Calculated properties

orthorhombic Ti2TaAl3 (Pmmm), (110) slab, 9.2 Å thick; PBEsol; mean distance to the nearest neighbour: 2.754 Å; distance between the film's outermost nuclei: 7.239 Å; shortest distance between two atoms: 2.719 Å
AlB2-type CrB2 (P6/mmm), (11-20) slab, 5.9 Å thick; PBEsol; mean distance to the nearest neighbour: 1.863 Å; distance between the film's outermost nuclei: 4.571 Å; shortest distance between two atoms: 1.673 Å
cubic Mg2Ge, (111) slab, 3.7 Å thick; r2SCAN; mean distance to the nearest neighbour: 2.705 Å; distance between the film's outermost nuclei: 1.535 Å; shortest distance between two atoms: 2.705 Å
cubic Li2AgCd (F-43m), (100) slab, 4.6 Å thick; PBEsol; mean distance to the nearest neighbour: 2.780 Å; distance between the film's outermost nuclei: 3.221 Å; shortest distance between two atoms: 2.746 Å
trigonal Cu2AsBr (P3m1), (11-20) slab, 5.3 Å thick; PBEsol; mean distance to the nearest neighbour: 2.327 Å; distance between the film's outermost nuclei: 4.538 Å; shortest distance between two atoms: 2.282 Å
CuZr2 (I4/mmm), (110) surface, 11.3 Å film; PBEsol; mean distance to the nearest neighbour: 2.744 Å; distance between the film's outermost nuclei: 8.868 Å; shortest distance between two atoms: 2.712 Å
monoclinic TaNbCN (Cm), (010) slab, 6.0 Å thick; PBE; mean distance to the nearest neighbour: 2.109 Å; distance between the film's outermost nuclei: 4.279 Å; shortest distance between two atoms: 2.019 Å
3R-MoS2 (R3m), ultrathin sheet, 3 ML; r2SCAN+D3(BJ); mean distance to the nearest neighbour: 2.401 Å; height between the outermost atoms: 15.43 Å; mean spacing of the layers: 6.159 Å
α-Ta, (001) slab, 6.6 Å thick; PBEsol; mean distance to the nearest neighbour: 2.763 Å; distance between the film's outermost nuclei: 4.648 Å; shortest distance between two atoms: 2.763 Å
Ti3O5, (001) slab, t ≈ 10 Å, outermost Ti atoms replaced with Hf; PBEsol; mean distance to the nearest neighbour: 1.912 Å; height between the outermost atoms: 9.829 Å; distance from a replaced site to the nearest atom of the rest of the film: 1.883 Å
orthorhombic CoNi2Al3 (Cmmm), (010) slab, 18.4 Å thick; PBE; mean distance to the nearest neighbour: 2.467 Å; distance between the film's outermost nuclei: 16.47 Å; shortest distance between two atoms: 2.418 Å
Ti2CN (P4/mmm), (110) surface, 6.4 Å film; PBEsol; mean distance to the nearest neighbour: 2.076 Å; distance between the film's outermost nuclei: 4.380 Å; shortest distance between two atoms: 2.008 Å
orthorhombic ordered In0.5Ga0.5As0.5Sb0.5 (Pmm2), (100) slab, 15.3 Å thick; PBE; mean distance to the nearest neighbour: 2.631 Å; distance between the film's outermost nuclei: 14.18 Å; shortest distance between two atoms: 2.469 Å
monoclinic TaWS4 (Cm), ultrathin sheet, 1L; PBE+D3(BJ); mean distance to the nearest neighbour: 2.427 Å; height between the outermost atoms: 3.143 Å; lattice constant a: 3.246 Å; lattice constant b: 5.632 Å
orthorhombic RhPbBi (Ima2), (010) slab, 13.4 Å thick; PBEsol; mean distance to the nearest neighbour: 2.770 Å; distance between the film's outermost nuclei: 12.47 Å; shortest distance between two atoms: 2.676 Å
hexagonal MoRu (P-6m2), (11-20) slab, 5.5 Å thick; PBE; mean distance to the nearest neighbour: 2.590 Å; distance between the film's outermost nuclei: 3.793 Å; shortest distance between two atoms: 2.584 Å